We ran HSE06 on a slab cut parallel to the (001) plane of Sr2VO4 (about 13 Å thick, with Pb for the outermost Sr) and found that its net magnetic moment μ is 0.14 Bohr magnetons per atom.
When monoclinic TlGa3Ge4Te4 in Cm, #8 is calculated with PBE+D3(BJ), the a is 23.48 Å, the b lattice parameter is 4.119 Å, the unit-cell edge length c is 7.128 Å, the crystallographic density D_x is 5.880 g/cm^3, the nearest-neighbor distance averaged over all atoms is 2.549 Å and the conventional unit-cell parameter β is 95.47 deg.